First-principles data

## NiP₂Zr₃ (space group Pnma, no. 62)
DFT-r2SCAN results
formation energy: -1.24 eV per atom

## GeLiP₄TlZn (space group I-4, no. 82)
DFT-r2SCAN results
formation energy: -0.24 eV per atom